HSE06 predicts that a vacancy of B in h-BN (space group P63/mmc) (at the measured lattice, charge 0, spin 1/2, about C2v symmetry, nucleus: N with 3 B at 1.44 to 1.45 Å, 2.38 Å from the atom with the most spin, mean of 4 alike) (remark: may be spin-contaminated) has a principal component of A(¹⁴N) with the smallest absolute value of 10.2 MHz, an intermediate-magnitude principal value of the ¹⁴N hyperfine tensor of 10.2 MHz, a largest-magnitude principal value of the ¹⁴N hyperfine tensor of 18.4 MHz and a core-polarization correction to the ¹⁴N Fermi-contact hyperfine coupling of -2.31 MHz. HSE06 gives Sb_N in wurtzite AlN (space group P6_3mc) (charge -1, spin 1/2, about Cs symmetry, nucleus: N with 4 Al at 1.86 to 1.93 Å, 1.93 Å from the atom with the most spin) a principal component of A(¹⁴N) with the smallest absolute value of 24.7 MHz, an intermediate-magnitude principal value of the ¹⁴N hyperfine tensor of 24.8 MHz, a largest-magnitude principal value of the ¹⁴N hyperfine tensor of 29.0 MHz and a core-polarization correction to the ¹⁴N Fermi-contact hyperfine coupling of -0.77 MHz.